DFT results

| Compound | Case | Method | Ps along c (ΔP/2) [μC/cm²] |
|---|---|---|---|
| wurtzite GaN with Gd on 33.3% of the cation sites | (0001) film at 0% biaxial strain, one quasi-random Ga32Gd16N48 cell, uniform polarization reversal through the layered hexagonal structure | DFT (LDA) | 109.5 |